Calculations on the etch step (*Si)3SiH + H2O(g) → (*Si)3Si(OH) + H2(g) (H2O replacing H) on H-terminated Si(111) with one H per top-layer Si atom (lateral cell area of 1.15 nm²) with transition-state theory on RPBE//r²SCAN+rVV10 (remark: r2SCAN+rVV10 missed its lab check on barriers) yield a lg(r/s⁻¹) per free surface site at 25 °C, starting from the gas at a pressure of 1 Torr of -26.2, a lg(r/s⁻¹) per free surface site at 250 °C, starting from the gas at a pressure of 1 Torr of -13.9 and a lg(r/s⁻¹) per free surface site at 600 °C, starting from the gas at a pressure of 1 Torr of -7.1.